First-principles data

compound & symmetry & case & method & remark & result \\
\hline
monoclinic ZrO2 & P21/c & N on O's site next to interstitial H, charge 0, on the O site with 3 Zr at 2.05 to 2.16 Å, atom: N with 1 H at 1.03 Å, 3 Zr at 2.13 to 2.22 Å and 3 O at 2.60 to 2.76 Å, part of the defect & PBEsol ΔSCF on r2SCAN geometries & such values missed their lab check & core-level N 1s binding-energy shift (relative to N on O's site at charge -1) 0.84 eV \\
bare, unpassivated (110) RuAl & - & N atom (bonded to 2 C and Si, and to Ru of the surface; one of 2 alike) of intact adsorbed SiH(NMe2)3, 1.00 nm⁻² coverage & r2SCAN ΔSCF on r2SCAN+rVV10 geometries & not checked against measurements; at best metastable, as a reacted form is lower; the hole is probably overscreened in this small cell & core-level N 1s binding-energy shift (relative to N bonded to 2 C and Si in gaseous SiH(NMe2)3, after adding the adsorbate-free surface's work function) 0.71 eV; final-state (screening) part of the N 1s shift (relative to N bonded to 2 C and Si in gaseous SiH(NMe2)3, after adding the adsorbate-free surface's work function) -2.31 eV \\
Si(100)-p(2×2) (clean, buckled dimers) & - & N atom (bonded to 2 C and Ta; one of 3 alike) of intact adsorbed Ta(NMe2)5, 0.85 nm⁻² coverage & PBEsol ΔSCF on r2SCAN+rVV10 geometries & not checked against measurements; partly dissociated, with a bond stretched by over 18%; at best metastable, as a reacted form is lower; less sure, as electrons probably drifted into a level that the hole pulls down & core-level N 1s binding-energy shift (relative to N bonded to 2 C and Ta in gaseous Ta(NMe2)5, 1.45, 1.45 and 2.04 Å from its heavy neighbours) 1.87 eV \\
Si₃N₄ on polar-face GaN & - & N atom (bonded to 3 Si at 1.72 to 1.75 Å; 3.2 Å from the defect's centre; 3.3 Å into the amorphous Si3N4 from the interface at the Ga face (0001) of GaN) at an N vacancy (charge +1; 3.7 Å into the amorphous Si3N4 from the interface at the Ga face (0001) of GaN) in a stack & PBEsol ΔSCF on HSE06 geometries & atoms' shifts narrowly missed their lab check; one small model of the interface; includes a wider rearrangement of the stack & core-level N 1s binding-energy shift (relative to the same atom without the defect) -0.05 eV; initial-state part of the N 1s shift (relative to the same atom without the defect) 0.13 eV; final-state (screening) part of the N 1s shift (relative to the same atom without the defect) -0.18 eV \\
bare, unpassivated (100) TiN & - & N atom (bonded to 2 C, and to Ti of the surface) of intact adsorbed imidazole, 0.86 nm⁻² coverage & PBEsol ΔSCF on r2SCAN+rVV10 geometries & not checked against measurements; the hole is probably overscreened in this small cell & core-level N 1s binding-energy shift (relative to N bonded to 2 C in gaseous imidazole, after adding the adsorbate-free surface's work function) -1.55 eV \\
Si₃N₄ on polar-face Al₀.₂₅Ga₀.₇₅N & - & N atom (bonded to 3 Si at 1.74 to 1.82 Å; 1.8 Å from the defect's centre; 1.8 Å into the amorphous Si3N4 from the interface at the N face (000-1) of Al0.25Ga0.75N) at a Si dangling bond (backed by three N) (charge 0; spin moment 1 μB; 1.0 Å into the amorphous Si3N4 from the interface at the N face (000-1) of Al0.25Ga0.75N) in a stack & r2SCAN ΔSCF on HSE06 geometries & atoms' shifts narrowly missed their lab check; one small model of the interface; the mean of any spin-split line & core-level N 1s binding-energy shift (relative to the same atom without the defect) -0.09 eV \\
amorphous SiO2 with 4.1 OH per nm² & - & N atom (in C8H26N4Zr; bonded to H, 2 C and Zr; donating an H bond to O; one of 2 alike) of reacted Zr(NMe2)4 (turned into C8H26N4Zr (with H2 from the slab, on O)), coverage 0.69 per nm² & HSE06 ΔSCF on r2SCAN+rVV10 geometries & not checked against measurements; one small patch, and a learned potential made the glass; the surface is metastable, as it has a lower form; other products may be lower & core-level N 1s binding-energy shift (relative to N bonded to 2 C and Zr in gaseous Zr(NMe2)4) 2.59 eV \\
wurtzite GaN & P6₃mc, hexagonal & Ti on the Ga site, charge +1, atom: N with 1 Ti at 1.93 Å and 3 Ga at 1.99 Å, 1.9 Å from the defect & HSE06 ΔSCF on r2SCAN geometries & such values missed their lab check & core-level N 1s binding-energy shift (relative to the perfect crystal) 0.54 eV \\
bare a-InGaZnO₄ & - & N atom (bonded to 2 C and Hf, and to Ga of the surface) of intact adsorbed HfCp(NMe2)3, 0.86 nm⁻² coverage & r2SCAN ΔSCF on r2SCAN+rVV10 geometries & not checked against measurements; one small patch, and a learned potential made the glass & core-level N 1s binding-energy shift (relative to N bonded to 2 C and Hf in gaseous HfCp(NMe2)3) 1.19 eV; initial-state part of the N 1s shift (relative to N bonded to 2 C and Hf in gaseous HfCp(NMe2)3) 2.30 eV; final-state (screening) part of the N 1s shift (relative to N bonded to 2 C and Hf in gaseous HfCp(NMe2)3) -1.11 eV \\
Rh(111) (clean surface) & - & N atom (in C6H18N3Sn; bonded to 2 C and Sn, and to Rh of the surface; one of 2 alike) of reacted Sn(NMe2)4 (split into C6H18N3Sn (on Rh) and C2H6N (on Rh)), 1.01 nm⁻² coverage & RPBE ΔSCF on r2SCAN+rVV10 geometries & not checked against measurements; other products may be lower & core-level N 1s binding-energy shift (relative to N bonded to 2 C and Sn in gaseous Sn(NMe2)4, after adding the adsorbate-free surface's work function) 0.01 eV \\
clean α-Al₂O₃(0001) slab & - & N atom (bonded to 2 C and Si, and to Al of the surface) of intact adsorbed SiH3(NiPr2), 0.73 nm⁻² coverage & HSE06 ΔSCF on r2SCAN+rVV10 geometries & not checked against measurements; at best metastable, as a reacted form is lower & core-level N 1s binding-energy shift (relative to N bonded to 2 C and Si in gaseous SiH3(NiPr2)) 1.02 eV \\
amorphous HfO₂ surface with OH at an areal density of 6.7 nm⁻² & - & N atom (bonded to 2 C and Si) of intact adsorbed SiH3(NiPr2), 0.84 nm⁻² coverage & PBEsol ΔSCF on r2SCAN+rVV10 geometries & not checked against measurements; one small patch, and a learned potential made the glass & core-level N 1s binding-energy shift (relative to N bonded to 2 C and Si in gaseous SiH3(NiPr2)) -0.75 eV \\
Si₃N₄/Si(001) stack & - & N atom (bonded to 2 Si at 1.64 to 1.68 Å with an angle of 130°; 0.2 Å into the amorphous Si3N4 from the interface) in a stack & HSE06 ΔSCF & atoms' shifts narrowly missed their lab check; one small model of the interface & core-level N 1s binding-energy shift (relative to the mean line inside the amorphous Si3N4) -2.26 eV \\
bare, unpassivated (110) NiAl & - & N atom (in H7NSi3; bonded to 3 Si, and to Al of the surface) of reacted trisilylamine (split into H7NSi3 (on Al and Ni) and 2 × H (on Ni)), 1.08 nm⁻² coverage & RPBE ΔSCF on r2SCAN+rVV10 geometries & not checked against measurements; other products may be lower & core-level N 1s binding-energy shift (relative to N bonded to 3 Si in gaseous SiH3(NSi2H6), after adding the adsorbate-free surface's work function) -1.45 eV \\
Mo(110) (clean surface) & - & N atom (bonded to 3 H, and to Mo of the surface) of intact adsorbed NH3, 0.89 nm⁻² coverage & RPBE ΔSCF on r2SCAN+rVV10 geometries & not checked against measurements & core-level N 1s binding-energy shift (relative to N bonded to 3 H in gaseous NH3, after adding the adsorbate-free surface's work function) -0.99 eV \\
clean anatase TiO₂(101) & - & N atom (in C2H6N; bonded to 2 C, and to Ti of the surface) of the adsorbed product of the step SiMe3(NMe2) → SiMe3* + NMe2*, 0.86 nm⁻² coverage & r2SCAN ΔSCF on r2SCAN+rVV10 geometries & not checked against measurements; the product may have lower forms & core-level N 1s binding-energy shift (relative to N bonded to 2 C and Si in gaseous SiMe3(NMe2)) -0.68 eV; initial-state part of the N 1s shift (relative to N bonded to 2 C and Si in gaseous SiMe3(NMe2)) 1.53 eV; final-state (screening) part of the N 1s shift (relative to N bonded to 2 C and Si in gaseous SiMe3(NMe2)) -2.21 eV \\
beta-Si₃N₄ & P6₃/m, hexagonal & N-on-Si antisite, charge -1, atom: N with 2 N at 1.34 to 1.37 Å, part of the defect & r2SCAN ΔSCF & such values missed their lab check; less sure, as charge may have moved towards the hole & core-level N 1s binding-energy shift (relative to the mean over N's sites in the perfect crystal) 2.56 eV; final-state (screening) part of the N 1s shift (relative to the mean over N's sites in the perfect crystal) -1.15 eV \\
Ru(0001) (clean surface) & - & N atom (bonded to 2 C and Zr, and to Ru of the surface; one of 3 alike) of intact adsorbed Zr(NMe2)4, 0.99 nm⁻² coverage & r2SCAN ΔSCF on r2SCAN+rVV10 geometries & not checked against measurements & core-level N 1s binding-energy shift (relative to N bonded to 2 C and Zr in gaseous Zr(NMe2)4, after adding the adsorbate-free surface's work function) 0.82 eV; initial-state part of the N 1s shift (relative to N bonded to 2 C and Zr in gaseous Zr(NMe2)4, after adding the adsorbate-free surface's work function) 3.05 eV; final-state (screening) part of the N 1s shift (relative to N bonded to 2 C and Zr in gaseous Zr(NMe2)4, after adding the adsorbate-free surface's work function) -2.23 eV \\
Ir(111), with a quarter layer of O in fcc hollows (2×2) & - & N atom (bonded to 2 C and Si; one of 2 alike) of intact adsorbed SiMe2(NMe2)2, coverage 0.98 per nm² & RPBE ΔSCF on r2SCAN+rVV10 geometries & not checked against measurements & core-level N 1s binding-energy shift (relative to N bonded to 2 C and Si in gaseous SiMe2(NMe2)2, after adding the adsorbate-free surface's work function) 0.15 eV \\
Si₄O₅N₂/Si(001) stack & - & N atom (bonded to 3 Si at 1.70 to 1.72 Å; 4.7 Å from the defect's centre; 3.7 Å into the amorphous Si4O5N2 from the interface) at interstitial H (charge -1; 4.2 Å into the amorphous Si4O5N2 from the interface) in a stack & PBEsol ΔSCF on HSE06 geometries & atoms' shifts narrowly missed their lab check; one small model of the interface & core-level N 1s binding-energy shift (relative to the mean line inside the amorphous Si4O5N2 without the defect) -0.27 eV; initial-state part of the N 1s shift (relative to the mean line inside the amorphous Si4O5N2 without the defect) -0.45 eV; final-state (screening) part of the N 1s shift (relative to the mean line inside the amorphous Si4O5N2 without the defect) 0.18 eV \\
2H-AlN & - & defect pair of Ga on the Al site and a H interstitial defect, charge +1, atom: N with 1 H at 1.01 Å, 2 Al at 1.89 Å and 1 Ga at 1.95 Å, 1.0 Å from the defect & PBEsol ΔSCF on r2SCAN geometries & such values missed their lab check & core-level N 1s binding-energy shift (relative to the perfect crystal) 1.49 eV \\
TiN(001)/m-HfO₂(010)/TiN(001) stack with 3.7 extra O atoms per nm² & - & N atom (bonded to 4 Ti at 1.94 to 2.32 Å and 1 La at 2.34 Å; bonded to the added La; in the electrode's outer plane) at La on Ti's site (0.5 Å outside the electrode's outer plane) in a stack & LAK ΔSCF on r2SCAN geometries & atoms' shifts narrowly missed their lab check; one small model of the interface & core-level N 1s binding-energy shift (relative to the same atom without the defect) -0.56 eV \\